scalar-relativistic LDA predicts that an isolated neutral Mn–W atom pair (lowest state found, E(AB) − E(A) − E(B)) (remark: not checked against measurements) has an interaction energy ΔE_int at 0.3 Å of 10157.4 eV, an interaction energy ΔE_int at 0.35 Å of 6742.9 eV, an interaction energy ΔE_int at 0.4 Å of 4565.4 eV, an interaction energy ΔE_int at 0.45 Å of 3171.6 eV, an interaction energy ΔE_int at 0.5 Å of 2264.9 eV and an interaction energy ΔE_int at 0.6 Å of 1219.7 eV.